self-trapped holes (a peroxide at charge +2) in amorphous In-Ga-Zn oxide (In:Ga:Zn = 4:2:3), Fermi level at the conduction band minimum, against the perfect film / HSE (remark: a learned potential made the glass; not checked against measurements, and a related check on crystals missed) / std. dev. across sites of the q = +2 formation energy at the top of the valence band 0.34 eV